{"compound": "CrCoNi6", "space_group": "Amm2, no. 38", "method": "DFT-r2SCAN", "average Bader charge of Cr [e]": 0.83, "average Bader charge of Co [e]": 0.06, "average Bader charge of Ni [e]": -0.15}
{"compound": "C2H12F6N2O6P2U2", "space_group": "P-1, no. 2", "method": "r²SCAN+rVV10", "average Bader charge of N [e]": -1.13, "average Bader charge of H [e]": 0.19, "average Bader charge of U [e]": 2.85, "average Bader charge of C [e]": 0.30, "average Bader charge of P [e]": 3.67, "average Bader charge of O [e]": -1.51}
{"compound": "La2MgMnO6", "space_group": "C2/m, no. 12", "method": "r²SCAN+U", "average Bader charge of La [e]": 2.15, "average Bader charge of Mg [e]": 1.75, "average Bader charge of Mn [e]": 2.00, "average Bader charge of O [e]": -1.34}
{"compound": "Ba3Br2F4", "space_group": "I4/mmm, no. 139", "method": "DFT-r2SCAN", "average Bader charge of Ba [e]": 1.67, "average Bader charge of Br [e]": -0.79, "average Bader charge of F [e]": -0.86}
{"compound": "YMo6Se8", "space_group": "R-3", "method": "DFT-r2SCAN", "average Bader charge of Y [e]": 1.99, "average Bader charge of Mo [e]": 0.82, "average Bader charge of Se [e]": -0.86}
{"compound": "Ba2Au6GeSi", "space_group": "C2/m, no. 12", "method": "DFT-r2SCAN", "average Bader charge of Ba [e]": 1.40, "average Bader charge of Au [e]": -0.71, "average Bader charge of Ge [e]": 0.27, "average Bader charge of Si [e]": 1.20}
{"compound": "Dy3FeO6", "space_group": "Cmc21", "method": "r²SCAN+U", "average Bader charge of Dy [e]": 2.19, "average Bader charge of Fe [e]": 1.74, "average Bader charge of O [e]": -1.38}
{"compound": "La3VO6", "space_group": "Cmc21, no. 36", "method": "r²SCAN+U", "average Bader charge of La [e]": 2.13, "average Bader charge of V [e]": 1.81, "average Bader charge of O [e]": -1.37}
{"compound": "K7O2I2Cl", "space_group": "I4/mmm, no. 139", "method": "r²SCAN+rVV10", "average Bader charge of K [e]": 0.80, "average Bader charge of O [e]": -1.52, "average Bader charge of I [e]": -0.83, "average Bader charge of Cl [e]": -0.88}
{"compound": "VMo5", "space_group": "Cmmm", "method": "DFT-r2SCAN", "average Bader charge of V [e]": 0.73, "average Bader charge of Mo [e]": -0.15}
{"compound": "Gd2Sc2Tl2O", "space_group": "I4/mmm", "method": "DFT-r2SCAN", "average Bader charge of Gd [e]": 1.51, "average Bader charge of Sc [e]": 1.51, "average Bader charge of Tl [e]": -2.25, "average Bader charge of O [e]": -1.53}
{"compound": "C4H2N2O2STl2", "space_group": "P21/c, no. 14", "method": "r²SCAN+rVV10", "average Bader charge of Tl [e]": 0.73, "average Bader charge of C [e]": 0.87, "average Bader charge of O [e]": -1.28, "average Bader charge of N [e]": -1.33, "average Bader charge of H [e]": 0.28, "average Bader charge of S [e]": -0.27}
{"compound": "Zr2CuAl3", "space_group": "P6/mmm, no. 191", "method": "DFT-r2SCAN", "average Bader charge of Zr [e]": 1.22, "average Bader charge of Cu [e]": -1.61, "average Bader charge of Al [e]": -0.28}
{"compound": "steedeite (NaMn2H2Si3BO11)", "method": "r²SCAN+U", "average Bader charge of Na [e]": 0.90, "average Bader charge of Mn [e]": 1.58, "average Bader charge of H [e]": 0.60, "average Bader charge of Si [e]": 3.33, "average Bader charge of B [e]": 2.45, "average Bader charge of O [e]": -1.61}
{"compound": "MgRuRhSb", "space_group": "F-43m", "method": "DFT-r2SCAN", "average Bader charge of Mg [e]": 1.62, "average Bader charge of Ru [e]": -0.90, "average Bader charge of Rh [e]": -0.99, "average Bader charge of Sb [e]": 0.27}
{"compound": "TiV5Mn6", "space_group": "Cmmm, no. 65", "method": "DFT-r2SCAN", "average Bader charge of Ti [e]": 1.11, "average Bader charge of V [e]": 0.60, "average Bader charge of Mn [e]": -0.68}